According to PBEsol, TiSi2C3 [Pmm2, orthorhombic] has a lowest ω_opt(Γ) (< 0 if imaginary) of 127.1 cm^-1.

At the r2SCAN level, Mo4W5 [P-3m1, trigonal] (+1.5% shear strain between [1-100] and [0001]) shows a lowest ω_opt(Γ) (< 0 if imaginary) of 119.3 cm^-1.